Computed values

[PBEsol on r²SCAN+rVV10 geometries] a shorted capacitor of polar (Pca21) Hf0.5Zr0.5O2 (001) between Ti-ended TiN(111) electrodes, 8 cation planes thick, ordered alloy, rock-salt TiN strained to fit the film, single domain, polarization counted from cubic fluorite, with Al in place of all the outermost cations and 1/2 O removed for each outermost cation at its top interface, at the bottom electrode (remark: the same calculation in r2SCAN+rVV10 missed its lab check; an interface reacted; includes any change in the interface's bonding): switching-induced shift of the electron injection barrier (P away from minus toward the electrode) = 0.45 eV
[PBEsol with a finer k-mesh on r²SCAN+rVV10 geometries] shorted FeCAP made of (001)-oriented Pca21 Hf0.5Zr0.5O2 and W(110) electrodes, 8 cation planes thick, ordered alloy, bcc W strained to fit the film, abrupt single-domain model, polarization counted from cubic fluorite, with Mo in place of all the outermost cations and 1 O added for each outermost cation at its top interface, at the top electrode (remark: the same calculation in r2SCAN+rVV10 missed its lab check; sensitive to spin; includes any change in the interface's bonding): switching-induced shift of the electron injection barrier (P away from minus toward the electrode) = 0.01 eV
[LDA on r²SCAN+rVV10 geometries] wurtzite-phase Zn0.67Mg0.33O(0001) layer between two tantalum (110) contacts held at the same potential, film of 8 cation monolayers, minority cations ordered in zigzag chains, bcc Ta strained in-plane to the film, single-domain (remark: the same calculation in r2SCAN+rVV10 missed its lab check; an interface reacted; carriers spilled into the film in r2SCAN+rVV10, so barriers and fields reflect a pinned band edge, not the interface; includes any change in the interface's bonding): switching-induced shift of the electron injection barrier (P away from minus toward the electrode) = -0.04 eV
[r²SCAN+rVV10] a shorted capacitor of polar (Pca21) Hf0.5Zr0.5O2 (001) between Ta-ended TaN(111) electrodes, 8 cation planes thick, ordered alloy, rock-salt TaN strained to fit the film, abrupt single-domain model, polarization counted from cubic fluorite, with 1/2 H added for each outermost cation at its top interface, at the bottom electrode (remark: this method missed its lab check; an electrode reconstructed; includes any change in the interface's bonding): switching-induced shift of the electron injection barrier (P away from minus toward the electrode) = -0.80 eV, effective screening length of the electrodes = -0.060 Å
[TASK on r²SCAN+rVV10 geometries] a shorted capacitor of polar (Pca21) Hf0.5Zr0.5O2 (001) between Si-ended WSi2(001) electrodes, 8 cation planes thick, ordered alloy, tetragonal WSi2 strained to fit the film, abrupt single-domain model, polarization counted from cubic fluorite (remark: the same calculation in r2SCAN+rVV10 missed its lab check; includes any change in the interface's bonding): switching-induced shift of the electron injection barrier (P away from minus toward the electrode) = -1.02 eV
[spin-polarized r²SCAN+rVV10 on geometries relaxed without spin] MFM capacitor of wurtzite-structure Al0.67Sc0.33N (0001) on Pt(111) and under Au(111), with the electrodes shorted, 8 cation planes thick, ordered alloy with zigzag chains of the rarer cation, fcc Pt and fcc Au strained to fit the film, abrupt single-domain model, at the bottom electrode (remark: the same calculation in r2SCAN+rVV10 missed its lab check; includes any change in the interface's bonding): switching-induced shift of the electron injection barrier (P away from minus toward the electrode) = -0.35 eV
[LDA on r²SCAN+rVV10 geometries] ferroelectric Pca2_1 ZrO2(001) film sandwiched between Ti-terminated TiN(111) electrodes under short-circuit conditions, 8 cation planes thick, rock-salt TiN strained to fit the film, abrupt single-domain model, polarization counted from cubic fluorite, with 1/2 O removed for each outermost cation at its top interface, at the top electrode (remark: the same calculation in r2SCAN+rVV10 missed its lab check; a band edge is near the Fermi level in r2SCAN+rVV10, so carriers may spill into the film; electrons in the film probably pin an interface's barrier; includes any change in the interface's bonding): switching-induced shift of the electron injection barrier (P away from minus toward the electrode) = 0.43 eV
[PBEsol on r²SCAN+rVV10 geometries] RuAl(110)/FE-Hf0.5Zr0.5O2(001) (Pca2_1)/RuAl(110) junction at zero bias (short circuit), 8 cation planes thick, ordered alloy, CsCl-type RuAl strained to fit the film, abrupt single-domain model, polarization counted from cubic fluorite, with 1 O removed for each outermost cation at its top interface, at the bottom electrode (remark: the same calculation in r2SCAN+rVV10 missed its lab check; a band edge may be pinned at the Fermi level; includes any change in the interface's bonding): switching-induced shift of the electron injection barrier (P away from minus toward the electrode) = -0.33 eV
[PBEsol on r²SCAN+rVV10 geometries] a shorted capacitor of tetragonal (P4mm) PbZr0.5Ti0.5O3 (001) between O-ended IrO2(101) electrodes, 11 cation planes thick, ending in PbO, ordered alloy, rutile IrO2 strained to fit the film, single domain (remark: the same calculation in r2SCAN+rVV10 missed its lab check; the electrode is strained by up to 5.9%; an interface reacted; includes any change in the interface's bonding): switching-induced shift of the electron injection barrier (P away from minus toward the electrode) = 0.42 eV
[PBEsol with a finer k-mesh on r²SCAN+rVV10 geometries] a shorted capacitor of polar (Pca21) HfO2 (001) between Mo(110) electrodes, 10 cation planes thick, bcc Mo strained to fit the film, abrupt single-domain model, polarization counted from cubic fluorite (remark: the same calculation in r2SCAN+rVV10 missed its lab check; includes any change in the interface's bonding): switching-induced shift of the electron injection barrier (P away from minus toward the electrode) = -0.43 eV
[r²SCAN+rVV10] wurtzite GaN (0001) film sandwiched between short-circuited VO2-terminated SrVO3(001) electrodes, 8 cation layers thick, cubic perovskite SrVO3 strained to match the film, single domain with abrupt interfaces (remark: this method missed its lab check; an electrode reconstructed; sensitive to spin; a band edge is near the Fermi level in r2SCAN+rVV10, so carriers may spill into the film; includes any change in the interface's bonding): switching-induced shift of the electron injection barrier (P away from minus toward the electrode) = 1.58 eV, effective screening length of the electrodes = 0.056 Å
[PBEsol with a finer k-mesh on r²SCAN+rVV10 geometries] polar o-phase (Pca21) Hf0.5Zr0.5O2 (111) layer between two grounded Pt (111) contacts, 6 cation planes thick, ordered alloy, fcc Pt strained to fit the film, abrupt single-domain model, polarization counted from cubic fluorite, with W in place of all the outermost cations and 1 O added for each outermost cation at its top interface, at the bottom electrode (remark: the same calculation in r2SCAN+rVV10 missed its lab check; an electrode reconstructed; sensitive to spin; includes any change in the interface's bonding): switching-induced shift of the electron injection barrier (P away from minus toward the electrode) = -0.04 eV
[PBEsol with a finer k-mesh on r²SCAN+rVV10 geometries] polar o-phase (Pca21) Hf0.5Zr0.5O2 (001) layer between two grounded Mo (001) contacts, t_FE = 8 cation layers, cation-ordered, Mo (bcc) strained to the FE, abrupt interfaces, single domain, P referenced to Fm-3m fluorite (remark: the same calculation in r2SCAN+rVV10 missed its lab check; the electrode is strained by up to 5.6%; includes any change in the interface's bonding): switching-induced shift of the electron injection barrier (P away from minus toward the electrode) = -0.41 eV